Computed values

With r²SCAN, we obtain for TaMo3Si2Ge6 [Pm] a density of states within about 0.4 eV of the Fermi energy of 0.210 states/eV per atom.

With r²SCAN, we obtain for S substituting for P (site 1 of 2) in In3NPAs [Cm] (1 in 6) a lattice constant a of 13.21 Å, a cell length b of 4.023 Å, a length of lattice vector c of 11.29 Å, a ⟨d⟩ from the doped site to its 4 NNs of 2.609 Å and a change in cell volume per atom of 0.704 %.

With r²SCAN, we obtain for the (10-10) surface of Ca3MnGa3Ge2 [P-62m] (6.0 Å film) a vacuum work function of 3.2 eV.

With BEEF-vdW, we obtain for a (100) slab of Sr₄Sb₂N (about 10 Å thick (on the ordered crystal's own axes)) a theoretical VBM–CBM gap of 0.0 eV.

With vdW-DF-C09, we obtain for Ir2AuZn3 [P2/m] a cell volume per atom of 14 Å³/atom.

With SevenNet-0 (machine-learned potential), we obtain for the (100) surface of Sr4SbTe2Cl [I4/mmm] (9.8 Å film) a specific surface energy of 0.2 J m⁻².

Calculations on the (10-10) surface of Ti5Co7 [P-3m1] (8.2 Å film) with r²SCAN (remark: doubtful) yield a net magnetization of 0.4 μB per atom.

Calculations on lithium fluorosulfonate [C2/m, no. 12] with HSE yield a theoretical E_g^dir of 8.155 eV.

With r²SCAN, we obtain for the (001) facet of HfZrBi [Pnma, no. 62] (14.2 Å film) a vacuum work function of 3.4 eV.

With GGA-PBEsol, we obtain for Ti₂NbAl₅ [I4/mmm, no. 139] a density of states within about 0.2 eV of the Fermi energy of 0.621 states/eV per atom, a G_H of 79.81 GPa, a VRH-averaged elastic modulus E of 197.6 GPa, a C11 of 192.6 GPa, a C12 of 100.5 GPa and a C13 of 85.09 GPa.

Calculations on the (10-10) surface of ZrRhGa [P-62m] (18.7 Å film) with HSE yield a vacuum work function of 4.0 eV.

Calculations on a neutral Al-on-Nb antisite (5-fold site) in ScAlNb2O8 [Cm] (36-atom cell) with r²SCAN yield a theoretical largest energy gap near the Fermi level of 2.388 eV and a theoretical electronic gap between occupied and empty levels of 0.698 eV.

Calculations on a Sc_In center in InAl₂BN₄ [P-42m, no. 111] (1 in 8) with HSE yield a theoretical largest energy gap near the Fermi level of 3.447 eV and a theoretical electronic gap between occupied and empty levels of 3.447 eV.

Calculations on ScPd₄As₂ [P4₂/mnm, no. 136] with r²SCAN yield a lattice constant a of 7.613 Å and a length of lattice vector c of 4.022 Å.

Calculations on SrYCuSe₃ [Cmcm, no. 63] with HSE yield an E_form of -1.8 eV per atom.

With vdW-DF-cx, we obtain for TiVMn₂S₈ [P-1, no. 2] a density of states within about 0.4 eV of the Fermi energy of 0.510 states/eV per atom, a near-E_F spin polarization of 10.04 % and a maximum local spin moment of 2.733 μ_B.

Calculations on ErCoSi₂ [Cmcm, no. 63] with GGA-PBEsol yield a cell volume per atom of 16 Å³/atom.

Calculations on the (110) facet of RuIr₄ [I4/m, no. 87] (12.8 Å film) with GGA-PBEsol yield a density of states within about 0.2 eV of the Fermi energy of 1.086 states/eV per atom.

With rev-vdW-DF2, we obtain for the (110) facet of Au₂Al [Fm-3m, no. 225] (12.7 Å film) a theoretical VBM–CBM gap of 0.0 eV. In experiments on bulk Au2Al (phase not stated), the band gap is 0 eV (metallic, no gap).

Calculations on a neutral Hᵢ center in Cd₇HgSe₇Te [Cm, no. 8] (32-atom cell, from the pure elements) with HSE (remark: doubtful: it includes the strain energy of another functional's geometry) yield a formation enthalpy of 1.7 eV.

Calculations on the (010) facet of Ag₃Al₅ [Cm, no. 8] (4.4 Å film) with DFT-LDA yield a vacuum work function of 4.5 eV.

With v2-sregTM, we obtain for WIr2Co [Ama2] a density of states within about 0.4 eV of the Fermi energy of 0.575 states/eV per atom, a near-E_F spin polarization of 5.13 % and a maximum local spin moment of 0.997 μ_B.

Calculations on a Sb_Si center (site 1 of 3) in breyite (calcium metasilicate) (1 in 6) with r²SCAN yield a substitution energy E_sub of 6.9 eV.

With GGA-PBEsol, we obtain for Ca₄YSe₅ [I4/m, no. 87] an E_form of -2.0 eV per atom.

With MACE-MPA-0 (machine-learned potential), we obtain for Al substituting for Hg in KHgC2N2I [Cmcm] (1 in 6) (remark: doubtful: it relaxed to a cell whose proportions differ from the given one's by over 8%) a substitution energy E_sub of -1.5 eV.

Calculations on the (100) facet of zinc tantalate [Imm2, no. 44] (8.4 Å film) with r²SCAN yield an electron affinity (EA) of 3.5 eV.

Calculations on I substituting for Se (site 1 of 3) in Cd7ZnS5Se3 [P3m1] (1 in 9) with PET-OMAD-S (machine-learned potential) yield a substitution energy E_sub of 0.6 eV.

With GGA-PBEsol, we obtain for FrCdI₃ [C2/m, no. 12] a cell volume per atom of 47 Å³/atom.

Calculations on the (11-20) facet of Pb₃CdS₂Se₂ [R-3m, no. 166] (8.3 Å film) with GGA-PBEsol yield an ionization energy of 4.9 eV.

With HSE, we obtain for a neutral Pt_Ni center (site 2 of 3) in Ru₃PtNi₃Ge₄ [P3m1, no. 156] (33-atom cell, from the pure elements) (remark: doubtful: it includes the strain energy of another functional's geometry) a formation enthalpy of 0.0 eV.

With DFT-LDA, we obtain for a neutral Ga vacancy (site 2 of 3) in InGa3AsSb3 [Pmm2] (32-atom cell, from the pure elements) (remark: doubtful: it includes the strain energy of another functional's geometry) a formation enthalpy of 2.1 eV.

With PET-OMAD-S (machine-learned potential), we obtain for Hf3Ti5C2N4 [P1] a cell volume per atom of 12 Å³/atom.